First-principles data

fluorinated wurtzite ZnO(10-10), with 11.9 F per nm², surface F atom (bonded to 2 Zn; level with the surface's top heavy atom; one of 4 alike) / r2SCAN on r2SCAN+rVV10 geometries (remark: the surface is metastable, as it has a lower form) / Bader charge on F in the ground state: -0.73 e / Q_Bader of F (final state, incl. core-hole charge): 0.00 e
an isolated pair of neutral Zn and Mo atoms, lowest electronic state found, relative to the separate atoms / scalar-relativistic PBE0 (remark: not checked against measurements) / pair potential V(r) at r = 0.3 Å: 8045.2 eV / pair potential V(r) at r = 0.35 Å: 5416.9 eV / pair potential V(r) at r = 0.4 Å: 3750.9 eV / pair potential V(r) at r = 0.45 Å: 2676.8 eV / pair potential V(r) at r = 0.5 Å: 1971.5 eV / pair potential V(r) at r = 0.6 Å: 1056.7 eV
the reaction CCHCHCCCHO* → CCHCHCCCO* + H* on Rh(211) / optB88-vdW//rev-vdW-DF2 (remark: not checked against measurements) / energy change of the surface reaction, each species adsorbed on its own: 0.15 eV
the gas-phase ion-pair formation e⁻ + SiCl3(SH) → SiCl3⁺ + SH⁻ + e⁻ / ωB97M-V//ωB97X-D3(BJ) (remark: not checked against measurements) / thermochemical threshold Eth(0 K): 9.35 eV
the reaction HCOOH* + F* → HCOO* + HF* on Mo(110) precovered with 7.1 F per nm², 1.12 nm² cell / RPBE//rev-vdW-DF2 (remark: not checked against measurements; the layer rearranges into a higher form than its reference, and a lower one may exist; an adsorbed state may be short-lived) / energy change of the surface reaction, each species adsorbed on its own: 0.23 eV
SiC (P6_3mc, hexagonal), 4H polytype, in shear on (11-20) along [0001], other stresses relaxed / r²SCAN / ε⊥ (normal to the slip plane) at shear strain γ = 21%: -1.4 % / ε⊥ (normal to the slip plane) at shear strain γ = 24.5%: -1.9 % / ε⊥ (normal to the slip plane) at shear strain γ = 28%: -2.4 % / ε⊥ (normal to the slip plane) at shear strain γ = 31.5%: -3.1 %
hydrogenated amorphous silicon carbonitride (SiCN:H) with 21% H (modelled as Si46N32C26H28), one HCl molecule, at one cell's lowest site, centred 2.45 Å from the nearest atom of the undisturbed glass, closest contact H to N 1.73 Å / rev-vdW-DF2 on r2SCAN+rVV10 geometries (remark: not checked against measurements; the glass is a bond-switching model; bonds of the glass change; for the intact gas, which may also react with the glass; counted from a lower form of the glass) / E(host + dissolved gas) − E(host) − E(free gas): -0.57 eV
bare Cu(111), Br atom (bonded to Zr, and to Cu of the surface; one of 2 alike) of intact adsorbed ZrBr4, coverage 1.14 per nm² / r2SCAN ΔSCF on r2SCAN+rVV10 geometries (remark: not checked against measurements) / chemical shift of the bromine 3d5/2 binding energy relative to bromine bonded to zirconium in ZrBr4 vapour, corrected by adding the work function of the adsorbate-free surface: -2.28 eV / initial-state component of the Br 3d5/2 binding energy shift with respect to Br bound to Zr in gaseous ZrBr4, vacuum-referenced by adding the adsorbate-free surface's work function: 0.03 eV / Br 3d5/2 core-level shift minus its initial-state part, both relative to Br bonded to Zr in gas-phase ZrBr4 and with the adsorbate-free surface work function added: -2.31 eV
an isolated pair of neutral Te and Re atoms, lowest electronic state found, head-on collision, by centre-of-mass energy / scalar-relativistic Hartree-Fock (remark: not checked against measurements; lacks spin-orbit coupling, which matters here) / apsis of the collision at 1 eV: 2.162 Å / apsis of the collision at 3 eV: 2.038 Å / apsis of the collision at 10 eV: 1.828 Å / apsis of the collision at 30 eV: 1.585 Å / apsis of the collision at 100 eV: 1.282 Å / apsis of the collision at 300 eV: 1.011 Å
NO adsorbed on the N/Ti-terminated TiN(100) surface / RPBE//rev-vdW-DF2 (remark: the same calculation in rev-vdW-DF2 missed its lab check) / E_ads (negative if bound): -1.25 eV / formation energy w.r.t. NH3(g) + H2O(g) + H2(g): 2.84 eV
gas-phase protolysis WOCl4 + (CH3)2NNH2 → WO(CH3N(CH3)NH)Cl3 + HCl / PW6B95-D3(BJ)//ωB97X-D3(BJ) (remark: the same calculation in ωB97M-V missed its lab check on transition metals' reaction enthalpies) / enthalpy of reaction at 298 K: -41.0 kJ mol⁻¹
HF/β-Si3N4(0001) (adsorbed amount 2.7 nm⁻², surface groups before adsorption: 6.0 F/nm² and 6.0 NH/nm²), 1.50 nm² cell / r2SCAN+rVV10 (remark: a rebuilt layer, which a real surface needn't reach) / average Bader charge before modification on lifted surface Si bonded to 3 added F: 3.27 e / final mean Bader charge on lifted surface Si with 3 bonds to added F: 3.36 e / ⟨d(Si–N)⟩ before modification (unbroken back bonds, lifted surface Si bound to 3 added F): 1.714 Å / avg. Si–N backbond length, post-modification (intact bonds only, raised surface Si with 3 added F attached): 1.783 Å
gaseous IrOCl, name: chlorooxoiridium / B2GP-PLYP-D3(BJ)//ωB97X-D3(BJ) (remark: not checked against measurements) / electron affinity at the fixed neutral geometry: 2.20 eV
the gas-phase dissociative electron attachment e⁻ + CHCl → CCl⁻ + H / B2GP-PLYP-D3(BJ)//ωB97X-D3(BJ) (remark: not checked against measurements; a ground state's spin is unsure) / thermochemical threshold Eth(0 K): 2.07 eV
gas-phase dissociative ionization e⁻ + SnMe3Cl → SnMe3⁺ + Cl + 2 e⁻ / r2SCAN-D4//ωB97X-D3(BJ) (remark: not checked against measurements) / thermochemical threshold Eth(0 K): 10.62 eV
interstitial H near the interfaces of HfO2 over SiO2 on Si(110), 1.7 Å into the amorphous SiO2 from interface 4, the lower (110) face of Si against SiO2, bonded to 1 O at charge +1, bonded to 2 Hf at charge -1 / HISS (remark: one site in one model; a metastable level in HSE06; the H stays a proton, with its electrons on the stack's own atoms; a charge may be bound only by the small cell; its depth differs with its charge; the same calculation in HSE06 missed its lab check) / 0/-1 trap level above the silicon valence band edge: 0.50 eV